DFT results

crystal & symmetry & system & theory & remark & result \\
\hline
iridium (Ir) & Fm$\bar{3}$m & phosphorus interstitial, PH$_{3}$/H$_{2}$ atmosphere at 1 bar per gas, in the absence of compound formation & r2SCAN meta-GGA & not checked against measurements; the small cell strains the interstitial, raising its energy & log10 of the solubility in P atoms per host atom (100 °C) -43.5; log10 of the solubility in P atoms per host atom (400 °C) -24.0; log10 of the solubility in P atoms per host atom (800 °C) -14.9 \\
gas-phase reaction Al(C2H5)2(MeCp) → Al(MeCp) + CH3CH2CH2CH3 & - & - & ωB97M-V//PBE0-D3(BJ) & not checked against measurements & reaction enthalpy at 298 K 16.9 kJ/mol \\
amorphous SiO$_{2}$ containing one OH for every six silicon atoms (simulated as Si$_{36}$O$_{75}$H$_{6}$) & - & reaction Si-O + NH3 → Si-NH2 + H-O of one molecule with one Si-O bond, at one 1.62 Å bond picked for a low product, with the attacked Si bonded to 4 O, and the leaving O to 2 Si at an angle of 152° to the bond, at the transition state & r²SCAN+rVV10 & the glass is a bond-switching model & Bader charge of the attacked Si 3.23 e; Bader charge of the leaving O -1.56 e; Bader charge of the molecule's N -1.51 e; Bader charge of the transferred H 0.52 e \\
free pair of neutral neon and titanium atoms & - & collision treated classically, repulsive wall only, lowest state found, as a function of relative translational energy & scalar-relativistic MP2 & not checked against measurements & momentum-transfer cross section (at 100 eV) 2.56 Å²; momentum-transfer cross section (at 300 eV) 1.37 Å²; momentum-transfer cross section (at 1000 eV) 0.655 Å²; momentum-transfer cross section (at 3000 eV) 0.277 Å² \\
amorphous In-Ga-Zn-O (In:Ga:Zn = 2:1:1) & - & O vacancy (charge +1; the missing O was bonded to 3 In and 1 Zn; nearest metals In at 2.0 Å, Zn at 2.1 Å, In at 2.3 Å, In at 2.3 Å and In at 3.7 Å) & HSE06 hybrid DFT & not checked against measurements; a learned potential made the glass; it may ionize in a larger cell & energy relative to the mean of the two neighbouring charge states (positive if this form is never stable) 0.46 eV \\
palladium silicide (Pd$_{2}$Si) & P$\bar{6}$2m & unsupported (10$\bar{1}$0) film with a thickness of 1.12 nm, made, atomic layers: 14, termination: Pd on Si (both faces), unrelaxed first interlayer spacing: 0.34 Å, temperature: 300 K, current direction: [1$\bar{2}$10] & PBEsol on rescaled r²SCAN geometries & not checked against measurements & ballistic conductance per width 4.73 G₀/nm; ballistic conductance per cross-sectional area 0.328 ×10¹⁵ S/m²; ratio to the bulk's ballistic conductance per area 0.931; ratio to the bulk's conductivity (at the same constant relaxation time) 0.663 \\
gas-phase reaction Ge(OEt)4 + H2S → Ge(OEt)3(SH) + EtOH & - & - & r²SCAN-D4//PBE0-D3(BJ) & not checked against measurements & reaction enthalpy at 298 K -3.6 kJ/mol \\
amorphous InGaZnO4 of low density (5.24 g/cm³) & - & In atom (neighbours O at 2.00, 2.18, 2.21 and 2.22 Å; nearest metal In at 3.03 Å; 2.19 Å from the defect) with the most spin in its sphere at an O vacancy (charge +1; the missing O was bonded to 2 In and 2 Zn; nearest metals In at 2.2 Å, Zn at 2.4 Å, In at 2.5 Å, Zn at 2.6 Å and Ga at 3.7 Å) & r2SCAN meta-GGA & a learned potential made the glass; this form is never the stable one in HSE06 & net s spin on the atom (in its PAW sphere) 0.077 electrons; net p spin on the atom (in its PAW sphere) 0.051 electrons; net d spin on the atom (in its PAW sphere) 0.005 electrons \\
decomposition of surface-bound CH$_{2}$CHCH$_{2}$ to surface-bound CH$_{2}$CHCH and hydrogen adatom on Rh(211) & - & - & optB88-vdW//rev-vdW-DF2 & not checked against measurements & reaction energy (each species adsorbed separately) 0.36 eV \\
gas-phase reaction Zr(NMe2)3(OH) → Zr(NMe2)2(OH) + NMe2 & - & - & PBE0-D3(BJ) & not checked against measurements & bond dissociation enthalpy at 298 K 348.1 kJ/mol; reaction entropy at 298 K and 1 bar 170 J/(mol K) \\
4H-silicon carbide & - & pair made of a fluorine atom occupying a carbon lattice site and the fluorine interstitial, 4H polytype, charge +1, spin 1/2, on the quasi-cubic site of C, about C1 symmetry, nucleus: F with 2 Si at 1.76 to 1.80 Å, part of the defect, 2.95 Å from the atom with the most spin & PBEsol on HSE06 geometries & probably depends on the cell's size; in a test radical the isotropic part was over 25% off the all-electron value & isotropic ¹⁹F hyperfine coupling a 843 MHz; axial ¹⁹F hyperfine coupling b (A∥ = a + 2b) -4.97 MHz \\
gas-phase reaction Nb(NEt2)5 → NbH(NEt2)4 + EtN=CHMe & - & - & ωB97M-V//PBE0-D3(BJ) & not checked against measurements & activation enthalpy at 298 K (one step) 138.9 kJ/mol; Gibbs energy of activation at 298 K and 1 bar (one step) 140 kJ/mol; Gibbs energy of activation at 500 K and 1 bar (one step) 140 kJ/mol; Gibbs energy of activation at 700 K and 1 bar (one step) 141 kJ/mol \\
dissociation of adsorbed CH$_{3}$NH$_{2}$ into adsorbed CH$_{2}$NH$_{2}$ and adsorbed H on the Ru/Si-terminated (110) surface of CsCl-type RuSi & - & - & harmonic transition-state theory on optB88-vdW//rev-vdW-DF2 & the same calculation in rev-vdW-DF2 missed its lab check on barriers & log10 of the forward rate constant in s⁻¹ (200 °C) -0.5; log10 of the forward rate constant in s⁻¹ (300 °C) 1.7; log10 of the forward rate constant in s⁻¹ (400 °C) 3.3; log10 of the backward rate constant in s⁻¹ (300 °C, per site at unit coverages) 6.3; log10 of the reaction probability per collision from the gas (300 °C) -5.6 \\
the reactant complex of the gas-phase ligand exchange ScCl3 + AlH(CH3)2 → ScHCl2 + Al(CH3)2Cl & - & singlet & r²SCAN-D4//ωB97X-D3(BJ) & not checked against measurements & enthalpy at 298 K relative to the separated reactants -144.1 kJ/mol \\
(110) surface of tungsten carrying 3.5 Cl per nm² on the terrace & - & etch step *WOCl2 + *Cl → WOCl3(g) (the W is an adatom, and takes Cl from the terrace), 1.13 nm^2 surface supercell & transition-state theory on rev-vdW-DF2//r²SCAN+rVV10 & not checked against measurements; a higher saddle may lie on the way; the products lie above the transition state & log10 of the rate constant of crossing the barrier in s⁻¹ (25 °C) 3.1; log10 of the rate constant of crossing the barrier in s⁻¹ (250 °C) 7.0; log10 of the rate constant of crossing the barrier in s⁻¹ (600 °C) 9.1 \\
amorphous SiO$_{2}$ with 4.1 OH/nm² & - & RuO4 adsorbed on a full inhibitor layer of acetic acid (bound by AcOH + OH* → C2H3O2* + H2O; 3.4 per nm²), simulation cell cross-section 1.45 nm² & r²SCAN+rVV10 & not checked against measurements; one patch of a glass that a learned potential made; the slab has a lower form & molecular adsorption energy (negative if bound) -0.60 eV \\
Co at the coincidence-site-lattice (CSL) interface of Cu(111) and trigonal Ta$_{2}$N(0001) with Ta termination & - & one solute per 0.72 nm² of interface, lattice-matched at 13:9 surface cells with a 13.9° twist, mismatch strain of -1.2% and -1.2% taken up by Ta$_{2}$N & DFT (PBEsol) & not checked against measurements; an idealized interface, with no sites tried inside the Ta2N & segregation energy from a substitutional site in bulk Cu (negative if bound) (most stable site) -0.34 eV \\
Pca21-phase ZrO$_{2}$ doped with 3.12% Al and 3.12% Y (cation-site basis) and containing 1.56% compensating O vacancies (O-site basis) & - & no applied stress, one SQS realization with cell contents Zr$_{30}$AlYO$_{63}$ & r²SCAN+rVV10 & not checked against measurements & Hill bulk modulus 200 GPa; Hill shear modulus 98 GPa \\
the reaction Ru(acac)2(CO)2* + O* → Ru(acac)2(CO)* + CO2* on Ru(10-15) & - & acac: acetylacetonate & r²SCAN+rVV10//rev-vdW-DF2 & this method puts whole depositions too far uphill & reaction energy (each species adsorbed separately) -1.54 eV \\
perovskite SrTiO$_{3}$:Cd (1 Cd_Sr per 4 f.u.) & - & stress-free, space group Amm2, pseudocubic axes a ≤ b ≤ c & DFT-LDA & the same calculation in r2SCAN+rVV10 missed its lab check; functionals disagree on how polar it is; the cell is polar, so this may be a frozen ferroelectric's response; omits the quantum motion that keeps real SrTiO3 non-polar & soft-mode frequency along a 63 cm-1; soft-mode frequency along b 103 cm-1; soft-mode frequency along c 56 cm-1; soft-mode share of the ionic permittivity along a 0.53; soft-mode share of the ionic permittivity along b 0.20; soft-mode share of the ionic permittivity along c 0.88 \\
zinc-blende boron phosphide & - & sodium interstitial, chemical potentials referenced to the elemental phases & rev-vdW-DF2 with HSE06 band edges & a lower state may be missing; not checked against measurements & formation energy with Fermi level in mid gap 5.33 eV; most stable charge with Fermi level in mid gap 1 e \\
wurtzite AlN with Zn on 8.33% of the cation sites and Hf on 8.33% of the cation sites & - & (0001) film at +2% biaxial strain, one quasi-random Al40Zn4Hf4N48 cell & DFT (PBEsol) & the same calculation in HSE06 missed its lab check & calculated band gap (counting any defect levels) 2.5 eV \\
cubic Y2O3 & Ia-3 & Al on Y's site next to interstitial H, in its lowest form at each charge & HSE06 hybrid DFT & not checked against measurements & relaxation volume (charge +2, Fermi level at the valence band top) -4.6 Å³; relaxation volume (charge +2, Fermi level at the conduction band bottom) 4.7 Å³ \\
gas-phase reaction B(NMe2)2(OiPr) → B(NMe2)2 + OiPr & - & - & a collision-limit estimate on ωB97M(2)//PBE0-D3(BJ) & not checked against measurements & log10 of an upper bound on the high-pressure rate constant in s⁻¹ (200 °C) -39.1; log10 of an upper bound on the high-pressure rate constant in s⁻¹ (300 °C) -28.7; log10 of an upper bound on the high-pressure rate constant in s⁻¹ (400 °C) -21.4 \\